Simulation summary

compound; space group; system; functional; remark; result
SiO2 on the polar faces of 4H-SiC (model 4); -; "Si atom (bonded to 4 O at 1.59 to 1.63 Å; 5.5 Å into the amorphous SiO2 from the interface at the Si face (0001) of 4H-SiC) in a stack"; HSE06; one small model of the interface; IAO partial charge on Si in the ground state 1.85 e
bare amorphous InGaZnO4; -; "etch step *In + *OH + HBr(g) → *In-Br + H2O(g) (HBr turning OH into H2O, with its Br going to In; once the site has reacted with 1 HBr), 1.16 nm² cell"; r2SCAN+rVV10; "not checked against measurements; one patch of a glass that a learned potential made; the reference surface relaxed to a lower form"; adsorption energy of the unreacted molecule (negative = exothermic) -0.72 eV
LaRu3B2; P6/mmm; r2SCAN-optimized geometry; r2SCAN + spin-orbit coupling; -; average carrier speed at the Fermi level 4.27 ×10⁵ m/s
the aqueous oxidation of the Si-H bond of Si(BH3⁻)(SiH3)(OH)-H (a cluster model of silicon with boron) by HO2⁻; -; 3 further explicit waters, etchant at 1 mol/L, multistep oxidation; ωB97M-V/SMD//B3LYP-D4; "this method missed its lab check; continuum solvation is poor at so high a charge"; "Gibbs free energy of the reactant complex relative to the separated reactants at 25 °C 17.4 kJ/mol; relative Gibbs energy of TS1 (Si-O formation, 25 °C, separated reactants taken as zero) 43.1 kJ/mol; G_rel of the intermediate (adduct, 25 °C, separated reactants as reference) 39.8 kJ/mol; Gibbs free energy change from the separate reactants to transition state 2 (O–H bond formation, Si–H and O–O bond rupture, H transfer) at 25 °C 92.3 kJ/mol; Gibbs free energy change from the separated reactants to the product complex at 25 °C -421.3 kJ/mol"
tetragonal Hf0.5Zr0.5O2:Si (P42/nmc, Si at 6.25% of cations); -; in-plane lattice fixed to the polar phase's (111) plane at +2% biaxial strain, most stable orientation of this phase, one Hf15Zr15Si2O64 special quasirandom structure; r2SCAN+rVV10; "not checked against measurements; the tetragonal cell is distorted, and is tetragonal only on average"; "smallest pseudocubic lattice constant 5.048 Å; pseudocubic lattice parameter b_pc, with a_pc ≤ b_pc ≤ c_pc 5.136 Å; longest pseudocubic lattice constant 5.217 Å"
amorphous Ga-Zn oxide (Ga:Zn = 5:1); -; "O atom (bonded to 3 Ga; 3.63 Å from the defect) at interstitial H (charge -1; as a hydroxyl; nearest metals Ga at 2.6 Å, Zn at 2.7 Å, Ga at 3.1 Å, Ga at 3.2 Å and Ga at 3.3 Å)"; HSE06 on r2SCAN geometries; "such values missed their lab check; a learned potential made the glass; metals trap two of the electrons, and in HSE06 such forms are almost never as stable as charge +1; includes a lasting rearrangement of the glass"; oxygen-17 quadrupolar coupling C_Q 6.44 MHz
Sc/Ta co-substituted Pca2₁ ZrO2 (Sc on 6.25% of cation sites, Ta on 6.25% of cation sites); -; zero stress, single Zr28Sc2Ta2O64 SQS, single domain, axis 1 ∥ long axis, axis 3 ∥ P (fluorite reference); r2SCAN+rVV10; not checked against measurements; "elastic constant C44 87 GPa; elastic constant C55 88 GPa; elastic constant C66 125 GPa"
intermediate in the aqueous cleavage of the Si-Ge bond of SiH3-GeH3 (a cluster model of SiGe) by water; -; "3 further explicit waters, in pure water, direct path with no adduct; at this point: with the bond broken and a new group on the center"; B3LYP-D4/C-PCM; -; "Si–Ge_LG distance (LG: leaving group) 4.458 Å; length of the new Si-O bond 1.666 Å; new bond–leaving group bond angle 36 degrees"